Simulation summary

rev-vdW-DF2 predicts that bilayer Ga₂S₃ in the α-In₂Se₃ structure, fourfold sides facing inward, on the sliding path from AcBbA BcCaB to AcBbA CaAbC stacking (site letters run upward through the stack, cations lowercase and anions uppercase) (remark: not checked against measurements; this method probably binds layers somewhat too strongly) has an interlayer BE of 15.92 meV/Å². optB86b-vdW gives a bilayer of WSiGeN4 (N-Ge-N-W-N-Si-N from the bottom) on WSiGeN4 (N-Si-N-W-N-Ge-N from the bottom) sliding from AbBcBbA BcCaCcB to AbBcBbA CaAbAaC stacking (sites lettered from the bottom, anions in capitals) (remark: not checked against measurements; this method probably binds layers somewhat too strongly) an interlayer BE of 26.11 meV/Å², a sliding energy barrier of 12.96 meV per unit cell and a sliding energy barrier per unit area of 1.711 meV/Å². rev-vdW-DF2 gives 4-layer InSe with AbbA CaaC AbbA BaaB stacking (site letters run upward through the stack, cations lowercase and anions uppercase) (remark: not checked against measurements; sensitive to the choice of valence shells) an interlayer binding energy Eb per interface of 15.74 meV/Å². optB86b-vdW predicts that 4 ML WSe₂ with layer sequence (AbA)(BcB)(CaC)(AbA) (site letters run upward through the stack, cations lowercase and anions uppercase) (remark: not checked against measurements; sensitive to the choice of valence shells) has an interlayer binding energy Eb per interface of 24.80 meV/Å². rev-vdW-DF2 predicts that an antiparallel bilayer of CdI2-type CaBr2 sliding from AbC AcB to AbC BaC stacking (sites lettered from the bottom, anions in capitals) (remark: not checked against measurements; sensitive to the choice of valence shells) has an interlayer BE of 10.31 meV/Å², a sliding energy barrier of 14.38 meV per unit cell, a sliding energy barrier per unit area of 0.934 meV/Å² and a critical shear stress for interlayer sliding of 196 MPa. optB86b-vdW predicts that a parallel-stacked MoSi₂N₄ bilayer on the sliding path from AbBcBbA BcCaCcB to AbBcBbA CaAbAaC stacking (-4% in-plane biaxial strain, sites labeled bottom to top, uppercase for anions and lowercase for cations) (remark: not checked against measurements; this method probably binds layers somewhat too strongly) has an interlayer BE of 27.06 meV/Å², a sliding energy barrier of 8.35 meV per unit cell and a sliding energy barrier per unit area of 1.242 meV/Å². optB86b-vdW gives a 3-layer WS₂ nanosheet with mirror-symmetric AbA–BcB–AbA stacking (site letters run upward through the stack, cations lowercase and anions uppercase) (remark: not checked against measurements; this method probably binds layers somewhat too strongly) an interlayer binding energy Eb per interface of 24.99 meV/Å². LDA predicts that an antiparallel bilayer of CdI2-type ZnBr2 on ZrSe2 sliding from AbC AcB to AbC BaC stacking (stacking notation starts at the bottom, capitals mark anions, common in-plane lattice imposed on the layers) (remark: not checked against measurements; rough, as the gap is nearly or fully closed; the LDA lacks long-range dispersion) has an interlayer binding energy per unit area for the AbC AcB stacking of 10.14 meV/Å².